Relaxed structures from a DFT study of an adatom of In on free-standing monolayer 1T-PtS2

They can include metastable forms and reference structures, such as a clean host or a free molecule. Learned potentials proposed many of the starting structures, and made any amorphous part.

A slab (InPt25S50, charge +1), relaxed in r2SCAN+rVV10:
76
Lattice="17.6178 0 0 -8.8089 15.2574 0 0 0 18" pbc="T T F"
S 1.766 1.019 6.641
S 5.274 1.006 6.642
S 8.81 1.009 6.627
S 12.347 1.006 6.641
S 15.854 1.019 6.641
S 3.509 4.064 6.642
S 7.043 4.066 6.617
S 10.578 4.066 6.616
S 14.112 4.064 6.641
S -1.754 7.121 6.645
S 1.758 7.121 6.645
S 5.28 7.125 6.627
S 8.81 7.127 6.617
S 12.341 7.125 6.626
S -3.519 10.177 6.645
S 0.002 10.172 6.65
S 3.522 10.177 6.646
S 7.045 10.189 6.643
S 10.576 10.189 6.643
S -1.763 13.218 6.646
S 1.766 13.218 6.645
S 8.81 13.219 6.642
S 0.002 4.066 6.653
S -5.287 13.225 6.654
S 5.289 13.225 6.654
Pt 0.001 0 7.873
Pt 3.534 0.008 7.899
Pt 7.05 0.001 7.881
Pt 10.57 0.001 7.881
Pt 14.086 0.008 7.899
Pt 1.774 3.056 7.899
Pt 5.291 3.054 7.874
Pt 8.811 3.053 7.861
Pt 12.33 3.054 7.872
Pt 15.847 3.056 7.898
Pt -3.523 6.105 7.88
Pt 0.002 6.105 7.895
Pt 3.527 6.105 7.881
Pt 7.049 6.103 7.862
Pt 10.572 6.103 7.861
Pt -5.283 9.153 7.881
Pt -1.76 9.155 7.891
Pt 1.763 9.155 7.892
Pt 5.286 9.153 7.882
Pt 8.81 9.151 7.874
Pt -3.521 12.206 7.896
Pt 0.001 12.206 7.892
Pt 3.524 12.206 7.896
Pt 7.05 12.195 7.9
Pt 10.57 12.195 7.9
S 0.001 2.031 9.144
S 3.539 2.043 9.141
S 7.054 2.043 9.115
S 10.568 2.043 9.115
S 14.082 2.043 9.14
S -1.767 5.09 9.139
S 1.77 5.09 9.14
S 5.297 5.086 9.115
S 8.811 5.086 9.104
S 12.325 5.086 9.114
S -3.529 8.133 9.127
S 0.001 8.137 9.138
S 3.532 8.134 9.127
S 7.054 8.129 9.116
S 10.568 8.129 9.115
S -5.284 11.181 9.14
S -1.761 11.189 9.138
S 1.763 11.189 9.138
S 5.287 11.181 9.141
S 8.81 11.173 9.142
S -7.049 14.242 9.145
S -3.516 14.245 9.14
S 0.002 14.249 9.127
S 3.518 14.245 9.14
S 7.051 14.243 9.144
In 17.613 0.002 11.384

A slab (InPt25S50, charge +1), relaxed in r2SCAN+rVV10:
76
Lattice="17.6178 0 0 -8.8089 15.2574 0 0 0 18" pbc="T T F"
S 1.758 1.017 6.633
S 5.271 1.009 6.628
S 8.809 1.015 6.611
S 12.348 1.009 6.627
S 15.863 1.017 6.633
S 0.001 4.069 6.632
S 3.517 4.069 6.625
S 7.045 4.07 6.611
S 10.574 4.071 6.611
S 14.102 4.069 6.624
S -1.759 7.122 6.63
S 1.76 7.122 6.63
S 5.282 7.127 6.624
S 8.809 7.137 6.626
S 12.337 7.126 6.623
S -3.523 10.173 6.632
S 0.001 10.171 6.631
S 3.525 10.173 6.632
S 7.046 10.177 6.632
S 10.573 10.177 6.631
S -5.287 13.22 6.633
S -1.764 13.218 6.625
S 1.766 13.218 6.624
S 5.29 13.22 6.633
S 8.809 13.224 6.62
Pt 0.001 0.006 7.876
Pt 3.535 0.006 7.883
Pt 7.05 0.001 7.862
Pt 10.57 0.002 7.862
Pt 14.085 0.006 7.882
Pt -1.763 3.055 7.876
Pt 1.764 3.055 7.877
Pt 5.288 3.053 7.862
Pt 8.809 3.052 7.854
Pt 12.331 3.053 7.861
Pt -3.523 6.104 7.87
Pt 0.001 6.104 7.876
Pt 3.524 6.104 7.87
Pt 7.047 6.102 7.861
Pt 10.571 6.102 7.861
Pt 8.809 9.144 7.88
Pt -5.283 9.152 7.875
Pt -1.76 9.155 7.876
Pt 1.762 9.155 7.876
Pt 5.285 9.152 7.876
Pt -7.042 12.203 7.875
Pt -3.519 12.207 7.877
Pt 0.001 12.207 7.871
Pt 3.521 12.207 7.876
Pt 7.044 12.203 7.875
S 0 2.036 9.127
S 3.532 2.041 9.121
S 7.052 2.038 9.104
S 10.567 2.038 9.104
S 14.087 2.041 9.119
S -1.764 5.086 9.119
S 1.766 5.086 9.119
S 5.292 5.083 9.106
S 8.809 5.082 9.104
S 12.327 5.082 9.106
S -3.525 8.135 9.118
S 0.001 8.138 9.121
S 3.526 8.135 9.119
S 7.047 8.128 9.119
S 10.572 8.128 9.118
S -5.284 11.188 9.126
S -1.759 11.192 9.119
S 1.761 11.193 9.119
S 5.285 11.189 9.126
S 8.81 11.195 9.126
S -7.051 14.237 9.128
S -3.513 14.245 9.121
S 0.001 14.249 9.106
S 3.516 14.245 9.119
S 7.053 14.237 9.128
In 8.815 13.232 11.389

A slab (InPt25S50, net moment 1 μB), relaxed in r2SCAN+rVV10:
76
Lattice="17.6178 0 0 -8.8089 15.2574 0 0 0 18" pbc="T T F"
S 12.285 1.051 6.64
S 1.758 1.013 6.695
S 5.307 1.038 6.659
S 8.808 1.02 6.664
S 15.87 1.009 6.698
S 0.004 4.059 6.71
S 3.511 4.067 6.696
S 7.043 4.073 6.666
S 10.572 4.072 6.661
S 14.109 4.065 6.691
S -1.753 7.117 6.696
S 1.759 7.118 6.699
S 5.281 7.127 6.689
S 8.808 7.122 6.669
S 12.338 7.126 6.684
S -3.519 10.172 6.695
S 0.004 10.168 6.696
S 3.526 10.171 6.7
S 7.05 10.188 6.707
S 10.572 10.185 6.705
S -5.288 13.224 6.709
S -1.764 13.22 6.689
S 1.77 13.219 6.689
S 5.301 13.221 6.716
S 8.811 13.216 6.707
Pt 0.003 0.001 7.939
Pt 3.548 0.007 7.939
Pt 7.045 0.003 7.921
Pt 10.574 0.005 7.918
Pt 14.077 0.008 7.931
Pt 15.846 3.047 7.95
Pt 5.293 3.057 7.922
Pt 8.809 3.055 7.908
Pt 12.325 3.057 7.916
Pt -3.523 6.102 7.933
Pt 0.002 6.099 7.948
Pt 3.526 6.104 7.938
Pt 7.049 6.106 7.921
Pt 10.571 6.107 7.919
Pt 8.812 9.147 7.939
Pt -5.282 9.153 7.939
Pt -1.758 9.153 7.941
Pt 1.764 9.154 7.944
Pt 5.288 9.155 7.944
Pt -3.518 12.205 7.944
Pt 0.003 12.208 7.933
Pt 3.525 12.207 7.946
Pt 1.774 3.047 7.953
Pt 7.055 12.196 7.968
Pt 10.572 12.197 7.96
S 0 2.031 9.206
S 3.549 2.035 9.182
S 7.054 2.039 9.158
S 10.566 2.041 9.154
S 14.068 2.036 9.172
S -1.768 5.087 9.19
S 1.77 5.087 9.194
S 5.294 5.086 9.176
S 8.811 5.087 9.157
S 12.328 5.086 9.171
S -3.524 8.133 9.18
S 0.002 8.136 9.19
S 3.528 8.135 9.186
S 7.053 8.132 9.181
S 10.574 8.133 9.181
S -5.277 11.182 9.195
S -1.755 11.19 9.183
S 1.76 11.191 9.185
S 5.284 11.185 9.2
S 8.817 11.183 9.214
S -7.067 14.226 9.219
S -3.507 14.241 9.186
S 0.002 14.247 9.171
S 3.51 14.25 9.176
S 7.101 14.215 9.242
In 8.813 14.985 11.36

A slab (InPt25S50, net moment 1 μB), relaxed in r2SCAN+rVV10:
76
Lattice="17.6178 0 0 -8.8089 15.2574 0 0 0 18" pbc="T T F"
S 5.307 1.03 6.633
S 8.81 1.017 6.639
S 12.308 1.032 6.63
S 7.047 4.07 6.64
S 10.572 4.069 6.639
S 8.809 7.096 6.634
S 1.758 1.013 6.676
S 15.864 1.012 6.676
S 0.002 4.068 6.672
S 3.517 4.069 6.663
S 14.104 4.068 6.662
S -1.757 7.122 6.668
S 1.761 7.122 6.67
S 5.283 7.128 6.664
S 12.337 7.128 6.662
S -3.522 10.172 6.671
S 0.002 10.169 6.669
S 3.526 10.172 6.673
S 7.05 10.178 6.677
S 10.571 10.179 6.677
S -5.29 13.221 6.677
S -1.765 13.217 6.662
S 1.769 13.217 6.662
S 5.294 13.22 6.676
S 8.811 13.223 6.664
Pt 0.002 0.003 7.92
Pt 3.543 0.01 7.913
Pt 7.048 0.002 7.894
Pt 10.573 0.002 7.894
Pt 14.078 0.01 7.91
Pt -1.762 3.052 7.916
Pt 1.765 3.052 7.917
Pt 5.288 3.051 7.895
Pt 8.81 3.052 7.884
Pt 12.332 3.05 7.893
Pt -3.523 6.102 7.907
Pt 0.002 6.103 7.916
Pt 3.526 6.103 7.909
Pt 7.05 6.103 7.896
Pt 10.57 6.103 7.894
Pt 8.811 9.135 7.914
Pt -5.284 9.153 7.916
Pt -1.76 9.155 7.915
Pt 1.764 9.155 7.916
Pt 5.288 9.153 7.918
Pt -7.043 12.205 7.92
Pt -3.52 12.207 7.916
Pt 0.002 12.207 7.907
Pt 3.524 12.208 7.917
Pt 7.046 12.205 7.92
S 7.052 2.036 9.132
S 10.568 2.037 9.132
S 5.292 5.083 9.146
S 8.811 5.082 9.133
S 12.329 5.083 9.144
S 0.001 14.247 9.144
S 0.001 2.036 9.166
S 3.537 2.04 9.154
S 14.083 2.041 9.152
S -1.764 5.087 9.157
S 1.767 5.087 9.159
S -3.522 8.133 9.157
S 0.001 8.138 9.161
S 3.526 8.134 9.16
S 7.05 8.124 9.155
S 10.573 8.124 9.155
S -5.282 11.188 9.167
S -1.757 11.192 9.157
S 1.76 11.192 9.158
S 5.285 11.189 9.167
S 8.81 11.23 9.188
S -7.081 14.221 9.187
S -3.511 14.247 9.154
S 3.514 14.248 9.153
S 7.088 14.218 9.19
In 8.807 13.222 11.37

A slab (InPt25S50, net moment 1 μB), relaxed in r2SCAN+rVV10:
76
Lattice="17.6178 0 0 -8.8089 15.2574 0 0 0 18" pbc="T T F"
S 1.9 1.096 6.696
S 5.295 1.018 6.774
S 8.812 1.022 6.772
S 12.345 1.008 6.803
S 15.832 0.99 6.828
S 0 4.062 6.791
S 3.528 4.077 6.774
S 7.058 4.075 6.766
S 10.581 4.069 6.779
S 14.103 4.059 6.797
S -1.76 7.118 6.786
S 1.763 7.122 6.79
S 5.291 7.121 6.772
S 8.814 7.129 6.779
S 12.336 7.122 6.78
S -3.525 10.174 6.786
S -0.001 10.171 6.793
S 3.521 10.176 6.807
S 7.045 10.187 6.803
S 10.567 10.184 6.796
S -5.291 13.227 6.791
S -1.76 13.223 6.791
S 1.764 13.219 6.807
S 5.281 13.221 6.841
S 8.773 13.216 6.828
Pt 0 0 8.016
Pt 3.547 0.019 8.023
Pt 7.057 0.003 8.028
Pt 10.562 -0.001 8.04
Pt 15.848 3.049 8.045
Pt 1.79 3.061 8.023
Pt 5.299 3.059 8.012
Pt 8.814 3.055 8.019
Pt 12.332 3.051 8.038
Pt -3.523 6.102 8.03
Pt 0.001 6.101 8.034
Pt 3.531 6.11 8.028
Pt 7.053 6.106 8.019
Pt 10.573 6.105 8.023
Pt 5.281 9.147 8.04
Pt -5.286 9.155 8.03
Pt -1.764 9.153 8.033
Pt 1.758 9.152 8.042
Pt 8.808 9.154 8.037
Pt -3.525 12.208 8.033
Pt -0.004 12.204 8.042
Pt 10.564 12.201 8.044
Pt 14.074 -0.001 8.086
Pt 3.515 12.201 8.068
Pt 7.036 12.189 8.086
S 0.026 2.043 9.257
S 3.548 2.049 9.265
S 7.055 2.041 9.262
S 10.565 2.039 9.275
S 14.087 2.046 9.303
S -1.762 5.092 9.282
S 1.767 5.094 9.284
S 5.295 5.089 9.262
S 8.813 5.088 9.268
S 12.329 5.089 9.275
S -3.528 8.135 9.274
S -0.006 8.133 9.28
S 3.52 8.137 9.288
S 7.048 8.13 9.275
S 10.572 8.133 9.275
S -5.28 11.186 9.281
S -1.768 11.186 9.28
S 1.747 11.18 9.297
S 5.266 11.164 9.317
S 8.816 11.177 9.302
S -3.514 14.24 9.284
S -0.002 14.238 9.288
S 3.493 14.236 9.317
S -7.026 14.258 9.257
S 6.86 14.132 9.453
In 8.728 15.211 11.304

A slab (InPt25S50, net moment 1 μB), relaxed in r2SCAN+rVV10:
76
Lattice="17.6178 0 0 -8.8089 15.2574 0 0 0 18" pbc="T T F"
S 14.051 4.084 6.648
S 10.563 10.13 6.65
S 1.766 1.019 6.703
S 5.271 1.01 6.703
S 8.805 1.009 6.685
S 12.34 1.006 6.692
S 15.865 1.012 6.695
S 0.003 4.061 6.709
S 3.511 4.059 6.702
S 7.045 4.067 6.667
S 10.567 4.064 6.663
S -1.758 7.116 6.687
S 1.76 7.12 6.694
S 5.277 7.12 6.685
S 8.804 7.119 6.663
S 12.328 7.118 6.664
S -3.525 10.177 6.687
S 0.002 10.172 6.694
S 3.522 10.177 6.695
S 7.041 10.182 6.69
S -5.29 13.23 6.709
S -1.762 13.221 6.695
S 1.766 13.219 6.696
S 5.292 13.227 6.708
S 8.807 13.233 6.692
Pt 10.569 0 7.934
Pt 14.091 0.011 7.95
Pt 8.804 3.049 7.919
Pt 5.291 3.054 7.936
Pt 12.322 3.054 7.919
Pt 15.838 3.064 7.933
Pt -0.002 6.104 7.942
Pt 3.522 6.102 7.938
Pt 7.043 6.099 7.919
Pt 10.566 6.1 7.908
Pt 14.091 6.097 7.918
Pt 8.806 9.144 7.918
Pt -1.765 9.152 7.931
Pt 1.761 9.154 7.939
Pt 5.284 9.153 7.933
Pt 12.326 9.154 7.919
Pt -3.524 12.203 7.942
Pt 0 12.205 7.94
Pt 3.526 12.207 7.946
Pt 7.054 12.197 7.948
Pt 10.572 12.184 7.932
Pt -1.763 15.256 7.939
Pt 8.806 15.254 7.935
Pt 3.529 0.006 7.96
Pt 1.769 3.052 7.96
S 0.034 2.009 9.228
S 3.527 2.036 9.209
S 7.049 2.036 9.18
S 10.566 2.038 9.173
S 14.08 2.055 9.176
S -1.774 5.095 9.179
S 1.762 5.091 9.194
S 5.288 5.085 9.179
S 8.806 5.084 9.157
S 12.324 5.087 9.156
S -3.53 8.133 9.169
S -0.005 8.139 9.182
S 3.526 8.135 9.18
S 7.048 8.131 9.172
S 10.567 8.129 9.156
S -5.283 11.173 9.179
S -1.763 11.183 9.182
S 1.762 11.188 9.187
S 5.287 11.181 9.189
S 8.819 11.166 9.175
S -3.518 14.237 9.194
S 0 14.243 9.181
S 3.518 14.245 9.191
S 7.049 14.24 9.203
S -7.05 14.276 9.224
In 0.232 0.135 11.352

A slab (InPt25S50, charge +1), relaxed in HSE06:
76
Lattice="17.6268 0 0 -8.8134 15.2653 0 0 0 18" pbc="T T F"
S 1.758 1.017 6.599
S 5.27 1.007 6.592
S 8.814 1.013 6.572
S 12.358 1.007 6.591
S 15.87 1.017 6.599
S 0.001 4.071 6.599
S 3.518 4.072 6.589
S 7.047 4.073 6.571
S 10.58 4.073 6.571
S 14.11 4.072 6.588
S -1.76 7.126 6.598
S 1.761 7.125 6.598
S 5.284 7.131 6.588
S 8.814 7.145 6.59
S 12.344 7.131 6.588
S -3.525 10.177 6.599
S 0 10.175 6.598
S 3.526 10.177 6.599
S 7.05 10.182 6.598
S 10.578 10.182 6.598
S -5.291 13.227 6.599
S -1.766 13.223 6.589
S 1.767 13.223 6.588
S 5.293 13.227 6.599
S 8.814 13.23 6.586
Pt 0.001 0.005 7.821
Pt 3.534 0.005 7.83
Pt 7.053 0.001 7.804
Pt 10.575 0.001 7.803
Pt 14.094 0.005 7.829
Pt -1.764 3.056 7.822
Pt 1.765 3.056 7.823
Pt 5.29 3.054 7.803
Pt 8.814 3.053 7.793
Pt 12.338 3.054 7.803
Pt -3.525 6.106 7.815
Pt 0.001 6.107 7.823
Pt 3.526 6.106 7.816
Pt 7.051 6.105 7.803
Pt 10.577 6.104 7.802
Pt 8.814 9.15 7.828
Pt -5.286 9.156 7.822
Pt -1.761 9.159 7.823
Pt 1.763 9.159 7.823
Pt 5.287 9.157 7.822
Pt -7.046 12.21 7.822
Pt -3.522 12.213 7.823
Pt 0.001 12.213 7.816
Pt 3.523 12.213 7.822
Pt 7.047 12.21 7.821
S 3.535 2.042 9.044
S 7.057 2.039 9.023
S 10.572 2.039 9.023
S 14.093 2.042 9.043
S -1.766 5.088 9.045
S 1.767 5.088 9.045
S 5.297 5.084 9.027
S 8.814 5.083 9.023
S 12.331 5.084 9.027
S -3.527 8.138 9.045
S 0.001 8.142 9.048
S 3.528 8.139 9.044
S 7.051 8.131 9.043
S 10.577 8.13 9.043
S -1.76 11.199 9.045
S 1.762 11.199 9.044
S -3.515 14.253 9.044
S 0.001 14.257 9.027
S 3.516 14.253 9.043
S 0 2.037 9.051
S -5.286 11.193 9.051
S 5.287 11.194 9.05
S 8.814 11.205 9.055
S -7.06 14.242 9.056
S 7.061 14.242 9.055
In 8.818 13.222 11.429

A slab (InPt25S50, net moment 1 μB), relaxed in HSE06:
76
Lattice="17.6268 0 0 -8.8134 15.2653 0 0 0 18" pbc="T T F"
S 5.309 1.031 6.617
S 8.812 1.018 6.621
S 12.309 1.035 6.609
S 3.519 4.07 6.643
S 7.05 4.072 6.623
S 10.575 4.072 6.622
S 14.109 4.07 6.642
S -1.759 7.125 6.647
S 1.761 7.125 6.648
S 5.285 7.13 6.644
S 8.813 7.101 6.618
S 12.342 7.13 6.642
S -3.525 10.177 6.65
S 0.001 10.174 6.648
S -1.766 13.224 6.642
S 1.768 13.224 6.642
S 8.815 13.229 6.643
S 1.758 1.014 6.656
S 15.871 1.012 6.657
S 0.001 4.07 6.651
S 3.527 10.177 6.651
S 7.051 10.183 6.656
S 10.576 10.183 6.656
S -5.293 13.227 6.656
S 5.296 13.227 6.658
Pt 8.813 3.053 7.846
Pt 0.002 0.001 7.88
Pt 3.541 0.008 7.874
Pt 7.051 0.002 7.856
Pt 10.576 0.002 7.854
Pt 14.086 0.009 7.872
Pt 1.765 3.054 7.876
Pt 5.29 3.053 7.856
Pt 12.337 3.053 7.854
Pt 15.862 3.053 7.875
Pt -3.526 6.105 7.867
Pt 0 6.106 7.874
Pt 3.526 6.106 7.868
Pt 7.052 6.105 7.857
Pt 10.575 6.106 7.856
Pt 8.814 9.142 7.874
Pt -5.287 9.157 7.875
Pt -1.762 9.159 7.873
Pt 1.763 9.159 7.874
Pt 5.289 9.157 7.876
Pt -7.048 12.211 7.879
Pt -3.523 12.213 7.875
Pt 0.001 12.213 7.867
Pt 3.525 12.214 7.875
Pt 7.051 12.21 7.88
S 0 2.036 9.103
S 3.537 2.041 9.093
S 7.054 2.037 9.074
S 10.573 2.037 9.073
S 14.089 2.043 9.091
S -1.766 5.09 9.096
S 1.766 5.09 9.097
S 5.292 5.086 9.086
S 8.814 5.085 9.075
S 12.335 5.087 9.085
S -3.525 8.138 9.096
S 0 8.141 9.099
S 3.526 8.138 9.097
S 7.052 8.129 9.094
S 10.578 8.129 9.094
S -5.286 11.193 9.103
S -1.759 11.196 9.096
S 1.76 11.197 9.096
S 5.288 11.194 9.104
S 8.815 11.236 9.126
S -7.087 14.225 9.126
S 7.099 14.22 9.132
S -3.513 14.253 9.094
S 0 14.252 9.085
S 3.513 14.255 9.091
In 8.81 13.233 11.391

A slab (InPt25S50, net moment 1 μB), relaxed in HSE06:
76
Lattice="17.6268 0 0 -8.8134 15.2653 0 0 0 18" pbc="T T F"
S 8.808 7.093 6.646
S 10.579 10.016 6.567
S 1.773 1.031 6.728
S 5.275 1.002 6.72
S 8.811 1.002 6.703
S 12.348 1 6.71
S 15.86 1.017 6.701
S 10.578 4.044 6.671
S 0 4.072 6.705
S 3.516 4.068 6.703
S 7.052 4.055 6.673
S 14.104 4.057 6.684
S -1.76 7.123 6.685
S 1.76 7.13 6.688
S 5.285 7.123 6.674
S 12.347 7.094 6.653
S -3.524 10.189 6.684
S 0.001 10.187 6.695
S 3.523 10.19 6.691
S 7.05 10.194 6.679
S -1.764 13.236 6.714
S 1.764 13.23 6.71
S 5.291 13.24 6.714
S -5.298 13.272 6.743
S 8.826 13.261 6.72
Pt 0.001 0.018 7.938
Pt 14.101 0.004 7.945
Pt 8.813 3.047 7.909
Pt 12.335 3.049 7.913
Pt 1.773 3.072 7.943
Pt 5.292 3.061 7.921
Pt 15.851 3.066 7.93
Pt -0.001 6.115 7.919
Pt 3.528 6.115 7.911
Pt 7.05 6.099 7.892
Pt 10.575 6.091 7.878
Pt 14.102 6.101 7.903
Pt 8.816 9.132 7.867
Pt 12.336 9.137 7.874
Pt -1.767 9.162 7.908
Pt 1.763 9.165 7.915
Pt 5.292 9.16 7.9
Pt -3.535 12.213 7.93
Pt -0.002 12.213 7.932
Pt 3.53 12.213 7.932
Pt 7.066 12.204 7.925
Pt 10.577 12.183 7.893
Pt -1.765 15.264 7.94
Pt 1.762 15.262 7.934
Pt 3.529 0.029 7.981
S 7.051 2.048 9.149
S 10.574 2.041 9.146
S -1.763 5.101 9.15
S 5.29 5.098 9.137
S 8.813 5.089 9.116
S 12.333 5.089 9.121
S -3.526 8.136 9.126
S -0.001 8.148 9.137
S 3.533 8.146 9.13
S 7.05 8.133 9.119
S 10.573 8.122 9.089
S 8.833 11.147 9.1
S -5.305 11.154 9.105
S -1.767 11.185 9.145
S 5.296 11.181 9.142
S 14.095 2.049 9.157
S -0.002 2.067 9.166
S 3.537 2.079 9.183
S 1.767 5.113 9.152
S 1.765 11.19 9.151
S -3.523 14.244 9.176
S 0 14.248 9.16
S 3.525 14.246 9.165
S 7.061 14.246 9.167
S -7.066 14.409 9.284
In 0.27 0.173 11.433

A slab (InPt25S50, charge -1), relaxed in r2SCAN+rVV10:
76
Lattice="17.6178 0 0 -8.8089 15.2574 0 0 0 18" pbc="T T F"
S 5.349 1.048 6.615
S 8.813 1.016 6.644
S 12.283 1.046 6.616
S 7.053 4.066 6.643
S 10.574 4.066 6.643
S 8.814 7.046 6.611
S 1.76 1.003 6.705
S 15.866 1.003 6.704
S 0.004 4.065 6.686
S 3.519 4.063 6.675
S 14.108 4.064 6.675
S -1.755 7.121 6.678
S 1.763 7.121 6.678
S 5.288 7.129 6.675
S 12.338 7.128 6.674
S -3.521 10.172 6.685
S 0.004 10.167 6.678
S 3.53 10.172 6.686
S 7.059 10.183 6.705
S 10.567 10.183 6.703
S -5.296 13.222 6.703
S -1.765 13.216 6.675
S 1.774 13.215 6.676
S 5.303 13.223 6.704
S 8.813 13.222 6.699
Pt 3.554 0.014 7.926
Pt 7.048 0 7.904
Pt 10.579 0 7.903
Pt 14.071 0.015 7.927
Pt -1.759 3.048 7.934
Pt 1.768 3.049 7.934
Pt 5.289 3.045 7.904
Pt 8.813 3.05 7.889
Pt 12.338 3.046 7.903
Pt -3.521 6.1 7.917
Pt 0.004 6.101 7.926
Pt 3.53 6.1 7.917
Pt 7.055 6.104 7.902
Pt 10.572 6.104 7.902
Pt 8.813 9.122 7.924
Pt -5.284 9.152 7.932
Pt -1.759 9.154 7.926
Pt 1.767 9.154 7.927
Pt 5.292 9.152 7.933
Pt -3.52 12.207 7.933
Pt 0.004 12.207 7.918
Pt 3.529 12.207 7.934
Pt 0.005 -0.001 7.955
Pt -7.042 12.204 7.955
Pt 7.051 12.205 7.955
S 7.054 2.035 9.137
S 10.573 2.034 9.137
S 8.813 5.082 9.136
S 0.004 2.04 9.189
S 3.541 2.039 9.167
S 14.085 2.041 9.168
S -1.762 5.089 9.17
S 1.77 5.089 9.17
S 5.294 5.082 9.158
S 12.333 5.082 9.158
S -3.518 8.13 9.17
S 0.004 8.136 9.172
S 3.527 8.13 9.17
S 7.054 8.12 9.165
S 10.573 8.12 9.164
S -5.275 11.184 9.187
S -1.752 11.189 9.17
S 1.761 11.189 9.171
S 5.284 11.184 9.189
S 8.814 11.279 9.248
S -7.118 14.195 9.245
S -3.507 14.248 9.166
S 0.005 14.244 9.159
S 3.515 14.248 9.168
S 7.121 14.199 9.241
In 8.816 13.217 11.389

A slab (InPt25S50, charge -1, net moment 2 μB), relaxed in r2SCAN+rVV10:
76
Lattice="17.6178 0 0 -8.8089 15.2574 0 0 0 18" pbc="T T F"
S 8.81 6.999 6.626
S 1.73 1.023 6.723
S 5.304 1.021 6.693
S 8.81 0.999 6.706
S 12.318 1.021 6.693
S 15.89 1.023 6.724
S 0.001 4.061 6.719
S 3.522 4.063 6.715
S 7.048 4.051 6.688
S 10.572 4.051 6.688
S 14.099 4.063 6.715
S -1.761 7.124 6.719
S 1.763 7.124 6.719
S 5.289 7.133 6.714
S 12.332 7.133 6.715
S -3.526 10.178 6.744
S 0.001 10.169 6.743
S 3.528 10.178 6.743
S -1.769 13.211 6.744
S 1.771 13.211 6.744
S 7.057 10.206 6.765
S 10.564 10.206 6.766
S -5.29 13.217 6.761
S 5.292 13.216 6.76
S 8.81 13.227 6.764
Pt 5.291 3.048 7.95
Pt 8.81 3.04 7.939
Pt 7.052 6.089 7.934
Pt 10.568 6.089 7.935
Pt 0.001 0.018 7.996
Pt 3.549 0.011 7.981
Pt 14.07 0.011 7.982
Pt 12.33 3.048 7.95
Pt -1.763 3.053 7.97
Pt 1.766 3.053 7.97
Pt -3.526 6.105 7.957
Pt 0.001 6.111 7.966
Pt 3.529 6.105 7.957
Pt 8.81 9.131 7.957
Pt -1.762 9.151 7.983
Pt 1.764 9.151 7.982
Pt 5.294 9.153 7.981
Pt 12.326 9.153 7.982
Pt -7.046 12.22 8.024
Pt -3.525 12.204 7.999
Pt 0.001 12.203 7.986
Pt 3.527 12.204 7.998
Pt 7.048 12.22 8.023
Pt -1.771 15.254 7.967
Pt 1.774 15.254 7.967
S 3.531 2.039 9.21
S 7.048 2.035 9.193
S 10.572 2.035 9.193
S 14.089 2.04 9.211
S 0.001 2.056 9.228
S -1.765 5.093 9.205
S 1.768 5.093 9.205
S 5.29 5.087 9.2
S 8.81 5.073 9.176
S 12.33 5.087 9.2
S -3.527 8.126 9.218
S 0.001 8.139 9.23
S 3.529 8.126 9.217
S 7.064 8.106 9.19
S 10.556 8.106 9.19
S -1.757 11.19 9.238
S 1.76 11.19 9.238
S 5.287 11.18 9.25
S -3.492 14.231 9.25
S 0.001 14.241 9.222
S 3.495 14.23 9.25
S -5.285 11.18 9.25
S 8.81 11.301 9.34
S -7.072 14.261 9.269
S 7.073 14.262 9.268
In 8.81 13.269 11.374

A slab (InPt25S50, charge -1), relaxed in HSE06:
76
Lattice="17.6268 0 0 -8.8134 15.2653 0 0 0 18" pbc="T T F"
S 8.814 1.02 6.641
S 5.353 1.054 6.609
S 12.279 1.052 6.612
S 7.054 4.068 6.64
S 10.574 4.068 6.64
S 8.814 7.044 6.605
S 1.757 1.008 6.698
S 15.87 1.009 6.697
S 0 4.069 6.678
S 3.518 4.067 6.669
S 14.11 4.068 6.67
S -1.76 7.126 6.671
S 1.76 7.126 6.671
S 5.287 7.133 6.669
S 12.34 7.133 6.669
S -3.527 10.178 6.679
S 0 10.174 6.672
S 3.527 10.178 6.679
S 7.057 10.188 6.699
S 10.57 10.189 6.698
S -5.3 13.229 6.698
S -1.769 13.224 6.67
S 1.77 13.224 6.67
S 5.299 13.23 6.697
S 8.813 13.231 6.689
Pt 0 -0.001 7.926
Pt 3.55 0.015 7.899
Pt 7.049 0.002 7.879
Pt 10.579 0.002 7.88
Pt 14.077 0.015 7.9
Pt 5.289 3.049 7.879
Pt 12.339 3.049 7.879
Pt 1.765 3.052 7.906
Pt 8.814 3.053 7.867
Pt 15.862 3.052 7.906
Pt 0 6.106 7.899
Pt 3.528 6.105 7.891
Pt 7.055 6.107 7.878
Pt 10.573 6.106 7.878
Pt 14.1 6.105 7.892
Pt 8.813 9.13 7.898
Pt -1.763 9.16 7.899
Pt 1.764 9.16 7.899
Pt 5.291 9.158 7.906
Pt 12.336 9.158 7.906
Pt -7.052 12.214 7.927
Pt -3.525 12.215 7.907
Pt 0 12.214 7.893
Pt 3.526 12.215 7.907
Pt 7.052 12.214 7.926
S 0 2.041 9.137
S 3.539 2.043 9.119
S 7.053 2.037 9.093
S 10.575 2.036 9.094
S 14.089 2.043 9.12
S -1.766 5.093 9.123
S 1.767 5.093 9.122
S 5.29 5.088 9.113
S 8.814 5.086 9.092
S 12.338 5.088 9.113
S -3.523 8.136 9.123
S 0 8.141 9.124
S 3.524 8.136 9.123
S 7.052 8.125 9.118
S 10.575 8.125 9.117
S -5.284 11.192 9.137
S -1.757 11.195 9.124
S 1.758 11.195 9.124
S 5.284 11.192 9.138
S 0.001 14.249 9.114
S -3.512 14.257 9.119
S 3.513 14.256 9.121
S 8.813 11.293 9.2
S -7.131 14.202 9.197
S 7.125 14.206 9.193
In 8.818 13.229 11.395
